Simulation summary

Crystal & Space group & System & Method & Result \\
\hline
P₂SSe₂ & C2/m, #12 & constrained to the As₂SSe₂ lattice & r2SCAN+D3(BJ) & mean distance to the nearest neighbour 2.249 Å; mean distance from the P site to its first shell of neighbours 2.505 Å \\
YCo₂NiB & P4/mmm, #123 & constrained to the YRh₂NiB lattice & r2SCAN meta-GGA & mean distance to the nearest neighbour 2.207 Å; mean distance from the Co site to its 2 nearest neighbours 2.090 Å \\
Cu₃Ni & I4/mmm, #139 & constrained to the Cu₃Al lattice & r2SCAN meta-GGA & mean distance to the nearest neighbour 2.558 Å; mean distance from the Ni site to its 12 nearest neighbours 2.574 Å \\
FrCsAgGaCl₆ & F4̄3m, #216 & constrained to the FrCsAgInCl₆ lattice & r2SCAN meta-GGA & mean distance to the nearest neighbour 2.729 Å; mean distance from the Ga site to its 6 nearest neighbours 2.424 Å \\